Calculations on the (010) surface of BaAgF6 (C2/m) (7.7 Å film) with HSE06 (remark: doubtful) yield a workfunction of 8.4 eV.
Calculations on a 2D sheet of MoS₃SeV (Pm, no. 6) (N = 2 layers) with HISS yield a density of states N(E) averaged over approximately E_F ± 0.2 eV of 0.276 states/eV per atom.
With HSE06, we obtain for a neutral Ga vacancy (site 3 of 3) in Sc2In3Ga3N8 (Cm) (32-atom cell) (remark: doubtful: the cell, or its vacuum, may be too small for this result) a mean outward relaxation of the nearest neighbours around the defect of 0.595 angstrom and a maximum atomic displacement in the host lattice of 1.046 angstrom.
With LDA, we obtain for InGaAlN3 (Imm2) a V/N of 12 Å³/atom.
Calculations on a (100)-oriented film of Ag₄AuIn (thickness ≈ 13 Å, indices referred to the ordered cell, Cu substituted for the outermost Ag) with HSE06 yield a density of states N(E) averaged over approximately E_F ± 0.2 eV of 0.252 states/eV per atom.
With PBEsol, we obtain for CY₃ (Immm, no. 71) (remark: doubtful: it relaxed to a cell whose proportions differ from the given one's by over 8%) a Debye temperature (elastic) of 316.2 K.
Calculations on Ag₁₁NaO₁₆Sb₄ (P2, no. 3) with HSE06 (remark: doubtful: the cell and its end members may not have kept one structure) yield a mixing energy relative to Ag₃SbO₄ and Na₃SbO₄ in the P4122 structure of -0.962 meV per atom.
Calculations on Bi substituting for Si in Li2CdSiO4 (Pmn21) (1 in 4) with HSE06 (remark: doubtful) yield a calculated widest gap in the density of states around E_F of 1.462 eV.
Calculations on the (11-20) surface of Al4N2PAs (P3m1) (3.5 Å film) with HSE06 yield an electron affinity χ of 2.8 eV.
With PBEsol, we obtain for W substituting for Ti (site 1 of 4) in Ti8CN4 (P-4m2) (1 in 16) a density of states N(E) averaged over approximately E_F ± 0.4 eV of 0.546 states/eV per atom.
Calculations on AsB₅P₂Sb₂ (R3m, no. 160) with mBEEF yield a calculated widest gap in the density of states around E_F of 0.722 eV and a calculated E_gap (HOMO-LUMO) of 0.722 eV.
Calculations on a Mo₅Nb₂Ta(100) slab (I4/mmm, no. 139) (thickness t = 6.7 Å) with PBEsol yield a surface energy σ of 3.1 J m⁻².
Calculations on calcium substituting for barium (CaBa) in Ba₂InO₆W (Fm3̄m, no. 225) (sublattice concentration 1/8) with r2SCAN+D3(BJ)-ATM yield a substitution energy E_sub of 0.9 eV.
Calculations on GeMg₂N₄Sn (I4̄, no. 82) with SCAN yield a calculated energy gap of 2.2 eV.
Calculations on InPt₈ (I4/mmm, no. 139) with MACE-MPA-0 (machine-learned potential) yield a V/N of 16 Å³/atom.
Calculations on the (100) surface of CuIn (I4/m) (9.4 Å film) with HSE06 yield a calculated energy gap of 0.0 eV.